First-principles data

SnScO2 [R-3m, no. 166], (10-11) slab, terminated by half a layer of Sn over O
functional: r2SCAN
work function: 4.4 eV

Co3In2O8 [C2/m], (31-1) surface, ending in 2 O over Co
functional: r2SCAN
work function: 5.9 eV